Computed values

Ba₂TiSnO₆ (Fm-3m)
functional: WC
mean electron effective mass: 0.45 m_e

spinel Y₂CdS₄ (Fd-3m), +1.5% biaxial strain parallel to (001)
functional: DFT-PBEsol
mean electron effective mass: 0.22 m_e

WMo₃Te₈ (Imm2), +0.75% axial strain in the [001] direction
functional: rVV10
remark: doubtful
mean electron effective mass: 0.56 m_e

Sn4SSeTe2 (Pm)
functional: DFT (LDA)
remark: doubtful
mean electron effective mass: 0.21 m_e

PbZn₄S₅ (R3m)
functional: DFT-PBEsol
mean electron effective mass: 0.93 m_e

CdZnW₂O₈ (P2), +2% axial strain in the [010] direction
functional: DFT-PBEsol
mean electron effective mass: 1.64 m_e

GeSiO₄ (I-4), +1.2% biaxial strain parallel to (110)
functional: DFT-PBEsol
mean electron effective mass: 0.55 m_e

Pb₂Zn₃S₄Se (R3m)
functional: DFT-PBE
mean electron effective mass: 0.87 m_e